1. CuCo₄Ta (space group F4̄3m): PBEsol+DMFT largest lasting magnetic moment of any d shell in the paramagnetic regime 0.424 Bohr magnetons, maximum short-time (τ = 0) d-shell moment 1.494 Bohr magnetons
2. Al₅Mn₂Sc (space group I4/mmm): PBEsol+DMFT largest lasting magnetic moment of any d shell in the paramagnetic regime 2.621 Bohr magnetons, maximum short-time (τ = 0) d-shell moment 3.012 Bohr magnetons
3. Al₂AuTi (space group P4/mmm), Zr dopant on a Ti site (ZrTi), dopant: Zr, 25%: PBEsol+DMFT largest lasting magnetic moment of any d shell in the paramagnetic regime 0.183 Bohr magnetons, maximum short-time (τ = 0) d-shell moment 1.672 Bohr magnetons
4. CrLiS₂ (space group C2/m), neutral Li vacancy (VLi), 32-atom supercell: PBEsol+DMFT largest lasting magnetic moment of any d shell in the paramagnetic regime 2.958 Bohr magnetons, maximum short-time (τ = 0) d-shell moment 3.202 Bohr magnetons
5. CoAuF₆, free-standing 2D crystal: PBEsol+DMFT largest lasting magnetic moment of any d shell in the paramagnetic regime 3.788 Bohr magnetons, maximum short-time (τ = 0) d-shell moment 3.815 Bohr magnetons
6. MgFe2 (space group Fd-3m), neutral Fe vacancy, 24-atom cell: PBEsol+DMFT largest lasting magnetic moment of any d shell in the paramagnetic regime 1.900 Bohr magnetons, maximum short-time (τ = 0) d-shell moment 2.390 Bohr magnetons
7. Ni₆PtFe₇ (space group P4/mmm): PBEsol+DMFT largest lasting magnetic moment of any d shell in the paramagnetic regime 2.247 Bohr magnetons, maximum short-time (τ = 0) d-shell moment 2.605 Bohr magnetons
8. FePdNi (space group I4mm), (100) surface, 5.2 Å film: PBEsol+DMFT largest lasting magnetic moment of any d shell in the paramagnetic regime 2.801 Bohr magnetons, maximum short-time (τ = 0) d-shell moment 2.920 Bohr magnetons
9. Al2MnWO8 (space group Cmmm), (100) surface, 9.3 Å film: PBEsol+DMFT largest lasting magnetic moment of any d shell in the paramagnetic regime 3.932 Bohr magnetons, maximum short-time (τ = 0) d-shell moment 4.021 Bohr magnetons
10. IrFeHf₂ (space group P4/mmm), Zn dopant on a Fe site (ZnFe), 1/8 substitution: PBEsol+DMFT largest lasting magnetic moment of any d shell in the paramagnetic regime 1.002 Bohr magnetons, maximum short-time (τ = 0) d-shell moment 1.907 Bohr magnetons
11. Al₂Ti₅C₃ (space group R3̄m), vanadium dopant on an Al site, 1/8 substitution: PBEsol+DMFT largest lasting magnetic moment of any d shell in the paramagnetic regime 2.104 Bohr magnetons, maximum short-time (τ = 0) d-shell moment 2.717 Bohr magnetons
12. Cs2KCuF6 (space group Fm-3m), O substituting for F, 1 in 24: PBEsol+DMFT largest lasting magnetic moment of any d shell in the paramagnetic regime 1.799 Bohr magnetons, maximum short-time (τ = 0) d-shell moment 1.846 Bohr magnetons
13. Al₃Fe₂Si (space group Fd3̄m), Pt dopant on a Fe site (PtFe), 1/8 substitution: PBEsol+DMFT largest lasting magnetic moment of any d shell in the paramagnetic regime 0.323 Bohr magnetons, maximum short-time (τ = 0) d-shell moment 1.666 Bohr magnetons
14. FeRh4AuGa2 (space group P4/mmm): PBEsol+DMFT largest lasting magnetic moment of any d shell in the paramagnetic regime 2.866 Bohr magnetons, maximum short-time (τ = 0) d-shell moment 3.029 Bohr magnetons
15. ScNi2Ga (space group Fm-3m): PBEsol+DMFT largest lasting magnetic moment of any d shell in the paramagnetic regime 0.081 Bohr magnetons, maximum short-time (τ = 0) d-shell moment 1.001 Bohr magnetons, quasiparticle mass enhancement 1.266
16. MnMoP2 (space group P63/mmc), (11-20) surface, 4.8 Å film: PBEsol+DMFT largest lasting magnetic moment of any d shell in the paramagnetic regime 2.563 Bohr magnetons, maximum short-time (τ = 0) d-shell moment 2.949 Bohr magnetons
17. NbTiO₄ (space group Cm), N dopant on an O site (NO) (site 7 of 9), dopant: N, 8.33%: PBEsol+DMFT largest lasting magnetic moment of any d shell in the paramagnetic regime 0.374 Bohr magnetons, maximum short-time (τ = 0) d-shell moment 1.449 Bohr magnetons
18. Sn₃Ni₂RhSc₃(101̄0) surface (space group P6̄2m), d_slab = 6.3 Å: PBEsol+DMFT largest lasting magnetic moment of any d shell in the paramagnetic regime 0.036 Bohr magnetons, maximum short-time (τ = 0) d-shell moment 1.164 Bohr magnetons, quasiparticle mass enhancement 1.065
19. VTi₃Te₈ (space group R3̄m), free-standing 2D crystal, 2 layers thick: PBEsol+DMFT largest lasting magnetic moment of any d shell in the paramagnetic regime 1.713 Bohr magnetons, maximum short-time (τ = 0) d-shell moment 2.399 Bohr magnetons, quasiparticle mass enhancement 2.388
20. Ga₂NiRuLa (space group P4/nmm), neutral Ga vacancy (VGa) (4-fold site), 30-atom supercell: PBEsol+DMFT largest lasting magnetic moment of any d shell in the paramagnetic regime 0.115 Bohr magnetons, maximum short-time (τ = 0) d-shell moment 1.484 Bohr magnetons
21. HfFe6Ga6 (space group Immm): PBEsol+DMFT largest lasting magnetic moment of any d shell in the paramagnetic regime 1.469 Bohr magnetons, maximum short-time (τ = 0) d-shell moment 2.174 Bohr magnetons
22. VSe₂ (space group R3m), free-standing 2D crystal, 1L: PBEsol+DMFT largest lasting magnetic moment of any d shell in the paramagnetic regime 0.612 Bohr magnetons, maximum short-time (τ = 0) d-shell moment 1.866 Bohr magnetons, quasiparticle mass enhancement 1.668
23. Ni₅Pt₂Fe₂Mn (space group P4/mmm), Cu dopant on a Ni site (CuNi) (next to 4 Fe, 4 Ni and 4 Pt), dopant: Cu, 20%: PBEsol+DMFT largest lasting magnetic moment of any d shell in the paramagnetic regime 3.328 Bohr magnetons, maximum short-time (τ = 0) d-shell moment 3.529 Bohr magnetons
24. Pt₂CoCr (space group P4/mmm): PBEsol+DMFT largest lasting magnetic moment of any d shell in the paramagnetic regime 2.782 Bohr magnetons, maximum short-time (τ = 0) d-shell moment 3.255 Bohr magnetons
25. Ti₂WNbO₈ (space group Cmm2), neutral Ti vacancy (VTi) (site 2 of 2), 24-atom supercell: PBEsol+DMFT largest lasting magnetic moment of any d shell in the paramagnetic regime 0.191 Bohr magnetons, maximum short-time (τ = 0) d-shell moment 1.389 Bohr magnetons
26. NiPd₃Se₄ (space group P4₂/m), neutral interstitial Ni (Niᵢ), 32-atom supercell: PBEsol+DMFT largest lasting magnetic moment of any d shell in the paramagnetic regime 0.579 Bohr magnetons, maximum short-time (τ = 0) d-shell moment 1.034 Bohr magnetons
27. Fe₂Mn₃Si₃ (space group P6₃/mcm): PBEsol+DMFT largest lasting magnetic moment of any d shell in the paramagnetic regime 2.343 Bohr magnetons, maximum short-time (τ = 0) d-shell moment 2.874 Bohr magnetons
28. Hf₃Co₂Ge₄ (space group C2/m): PBEsol+DMFT largest lasting magnetic moment of any d shell in the paramagnetic regime 0.251 Bohr magnetons, maximum short-time (τ = 0) d-shell moment 1.395 Bohr magnetons
29. ZrRh3B (space group Pm-3m): PBEsol+DMFT largest lasting magnetic moment of any d shell in the paramagnetic regime 0.000 Bohr magnetons, maximum short-time (τ = 0) d-shell moment 1.211 Bohr magnetons
30. WNi14Ga (space group P4/mmm), neutral Ni vacancy (site 2 of 5), 32-atom cell: PBEsol+DMFT largest lasting magnetic moment of any d shell in the paramagnetic regime 0.369 Bohr magnetons, maximum short-time (τ = 0) d-shell moment 1.051 Bohr magnetons
31. Co₂IrCr(001) surface (space group Cmcm), d_slab = 8.0 Å: PBEsol+DMFT largest lasting magnetic moment of any d shell in the paramagnetic regime 1.432 Bohr magnetons, maximum short-time (τ = 0) d-shell moment 2.592 Bohr magnetons, quasiparticle mass enhancement 1.814
32. Cu₂Ag₈Mn (space group C2/m): PBEsol+DMFT largest lasting magnetic moment of any d shell in the paramagnetic regime 3.824 Bohr magnetons, maximum short-time (τ = 0) d-shell moment 3.897 Bohr magnetons